Calculated properties

TlCdVO4 (space group Cmcm) was studied in PBE+U, where its cell volume per atom equals 16.0 Å³ per atom.